Simulation summary

compound; system; method; remark; harmonic wavenumber [cm-1]
hydroxylated α-cristobalite SiO2(101) (single silanols, 4.9 OH/nm²); "band of the bend of CH bonded to two C and Ir (mixed with the Si-O stretch of OH bonded to Si; the 3rd highest in wavenumber of 5 such; one mode per cell) at the reacting site after the step O-H* + Ir(MeCp)(chd) → O-Ir(chd)* + MeCpH (chd = 1,3-cyclohexadiene), 1.6 nm² per periodic cell"; DFT (PBEsol); "such values missed their lab check in r2SCAN+rVV10; the product may have lower forms"; 943